When platinum at an interstitial site in CoSi$_2$ (cobalt disilicide) in #225 is calculated with r²SCAN (remark: not checked against measurements), the formation energy relative to that of Pt's most stable site (extreme Co-rich limit, where a native defect costs no energy) is 1.44 eV, the formation energy relative to that of Pt's most stable site (extreme Si-rich limit, where a native defect costs no energy) is 2.38 eV and the formation energy relative to that of Pt's most stable site (chemical potentials midway between their two extremes) is 1.91 eV.

We ran PBEsol on Pt on Ni's site in Ni2Si in Pnma (the 4c Ni site whose nearest neighbor is Si at 2.32 Å) (remark: not checked against measurements) and found that its formation energy relative to that of Pt's most stable site (extreme Ni-rich limit, where a native defect costs no energy) is 0.00 eV, its formation energy relative to that of Pt's most stable site (extreme Si-rich limit, where a native defect costs no energy) is 0.00 eV and its formation energy relative to that of Pt's most stable site (chemical potentials midway between their two extremes) is 0.00 eV.

When Pt on Ru's site in RuSi in Pm-3m is calculated with r²SCAN (remark: not checked against measurements), the formation energy relative to that of Pt's most stable site (extreme Ru-rich limit, where a native defect costs no energy) is 0.00 eV, the formation energy relative to that of Pt's most stable site (extreme Si-rich limit, where a native defect costs no energy) is 0.00 eV and the formation energy relative to that of Pt's most stable site (chemical potentials midway between their two extremes) is 0.00 eV.

We ran r²SCAN on Pt on Si's site in NiSi in Pnma (remark: not checked against measurements) and found that its formation energy relative to that of Pt's most stable site (extreme Ni-rich limit, where a native defect costs no energy) is 0.23 eV, its formation energy relative to that of Pt's most stable site (extreme Si-rich limit, where a native defect costs no energy) is 4.44 eV and its formation energy relative to that of Pt's most stable site (chemical potentials midway between their two extremes) is 2.33 eV.

We ran r²SCAN on a platinum dopant on a tungsten site in WSi$_2$ (tungsten disilicide) in #139 (remark: not checked against measurements) and found that its formation energy relative to that of Pt's most stable site (extreme W-rich limit, where a native defect costs no energy) is 4.01 eV, its formation energy relative to that of Pt's most stable site (extreme Si-rich limit, where a native defect costs no energy) is 0.00 eV and its formation energy relative to that of Pt's most stable site (chemical potentials midway between their two extremes) is 0.00 eV.

When a platinum dopant on a silicon site in NiSi$_2$ (nickel disilicide) in #225 is calculated with RPBE (remark: not checked against measurements; the real crystal may never be dilute in its defects), the formation energy relative to that of Pt's most stable site (extreme Ni-rich limit, where a native defect costs no energy) is 0.00 eV, the formation energy relative to that of Pt's most stable site (extreme Si-rich limit, where a native defect costs no energy) is 1.71 eV and the formation energy relative to that of Pt's most stable site (chemical potentials midway between their two extremes) is 0.72 eV.

We ran RPBE on a platinum dopant on a silicon site in CoSi (cobalt monosilicide) in #198 (remark: not checked against measurements; it's magnetic in only some functionals) and found that its formation energy relative to that of Pt's most stable site (extreme Co-rich limit, where a native defect costs no energy) is 0.00 eV, its formation energy relative to that of Pt's most stable site (extreme Si-rich limit, where a native defect costs no energy) is 3.12 eV and its formation energy relative to that of Pt's most stable site (chemical potentials midway between their two extremes) is 1.40 eV.

We ran r²SCAN on Pt on Si's site in ZrSi2 in Cmcm (the 4c Si site whose nearest neighbor is Si at 2.39 Å) (remark: not checked against measurements) and found that its formation energy relative to that of Pt's most stable site (extreme Zr-rich limit, where a native defect costs no energy) is 0.45 eV, its formation energy relative to that of Pt's most stable site (extreme Si-rich limit, where a native defect costs no energy) is 1.24 eV and its formation energy relative to that of Pt's most stable site (chemical potentials midway between their two extremes) is 0.45 eV.